DFT results

- molybdenum tribromide (MoBr₃) in P6₃/mcm, #193: r2SCAN+U+rVV10 largest altermagnetic splitting 0.13 eV, lead of the best altermagnetic order over the best other 0.5 meV per magnetic atom
- Ni₂PtO₄ in Cmmm, #65: r2SCAN+U largest altermagnetic splitting 0.78 eV, mean altermagnetic splitting 0.082 eV, lead of the best altermagnetic order over the best other 1.1 meV per magnetic atom
- Fe₂O(PO₄) in P4₁22, #91: r2SCAN+U largest altermagnetic splitting 0.62 eV, mean altermagnetic splitting 0.227 eV, lead of the best altermagnetic order over the best other 13.5 meV per magnetic atom